Computed values

An ordered monolayer of the alkyne C14H26 (R-C≡CH → RCC* + ½ H2, R = dodecyl) on bare Ni(111) (5.5 molecules per nm², 2 per cell) was studied in r2SCAN+rVV10 on rev-vdW-DF2 geometries (remark: not checked against measurements; uncertain by about 0.2 μB), where its spin moment of the ferromagnetic slab after coating minus that before equals -1.1 μB per molecule.